Calculated properties

Q: What does MS-PBEl give for MgFeNi2C [P4/mmm, no. 123]?
A: The density of states within about 0.2 eV of the Fermi energy is 0.625 states/eV per atom, the spin polarisation in the vicinity of the Fermi level is 42.12 % and the largest local magnetic moment (spin contribution) is 1.794 μB.

Q: What does revTPSS give for Cu3AsS4 [P-43m, no. 215] (+0.8% biaxial strain parallel to (001))?
A: The density of states within about 0.2 eV of the Fermi energy is 0.303 states/eV per atom.

Task: estimate the hybrid DFT (HSE06) result for La2NiO2 [I4/mmm, no. 139] (using the La2NiN2 cell parameters).
Answer: density of states within about 0.2 eV of the Fermi energy 0.345 states/eV per atom

Q: What does optB86b-vdW give for MoAs [P-6m2]?
A: The density of states within about 0.2 eV of the Fermi energy is 0.465 states/eV per atom, the average Fermi velocity is 5.358 10⁵ m/s, the orientationally averaged unscreened plasma frequency is 4.907 eV, the bare in-plane plasma frequency ω_p,ab is 4.644 eV, the unscreened plasma frequency along c is 5.395 eV and the mean ρ_0 × λ over crystal directions is 12.53 10⁻¹⁶ Ω m².

Q: What does hybrid DFT (HSE06) give for Sc3Pb [Pm-3m]?
A: The density of states within about 0.2 eV of the Fermi energy is 1.794 states/eV per atom and the average Fermi velocity is 2.408 10⁵ m/s.

Task: estimate the WC result for TaRu3Si2 [P4/mmm].
Answer: density of states within about 0.2 eV of the Fermi energy 0.557 states/eV per atom

Task: estimate the DFT (PBEsol) result for Rh3AsP [I212121] (+1.6% biaxial strain in the (100) plane).
Answer: density of states within about 0.2 eV of the Fermi energy 0.505 states/eV per atom, strain energy 7.480 meV/atom and average in-plane stress (σ_xx + σ_yy)/2 (tensile > 0) 5.145 GPa

Task: estimate the DFT (r2SCAN) result for V3Zn [P4/mmm, no. 123].
Answer: density of states within about 0.2 eV of the Fermi energy 0.881 states/eV per atom, average Fermi velocity 2.753 10⁵ m/s, orientationally averaged unscreened plasma frequency 4.329 eV, bare in-plane plasma frequency ω_p,ab 4.666 eV, unscreened plasma frequency along c 3.562 eV and mean ρ_0 × λ over crystal directions 8.931 10⁻¹⁶ Ω m²

Task: estimate the SCAN result for PdPtNi2 [P4/mmm, no. 123].
Answer: density of states within about 0.2 eV of the Fermi energy 0.987 states/eV per atom, average Fermi velocity 3.696 10⁵ m/s, spin polarisation in the vicinity of the Fermi level -62.32 % and largest local magnetic moment (spin contribution) 0.997 μB

Task: estimate the r2SCAN+rVV10 result for Mo2ReSSe5 [Cm, no. 8] (-2.4% biaxial strain parallel to (001), zero out-of-plane strain).
Answer: density of states within about 0.2 eV of the Fermi energy 0.404 states/eV per atom, strain energy 13.04 meV/atom and average in-plane stress (σ_xx + σ_yy)/2 (tensile > 0) -4.728 GPa

Q: What does LDA+SOC give for Zr2AgZn [Pmm2, no. 25]?
A: The density of states within about 0.2 eV of the Fermi energy is 0.849 states/eV per atom and the average Fermi velocity is 3.290 10⁵ m/s.

Task: estimate the hybrid DFT (HSE06) result for AgCu2Sn [Ama2, no. 40].
Answer: density of states within about 0.2 eV of the Fermi energy 0.231 states/eV per atom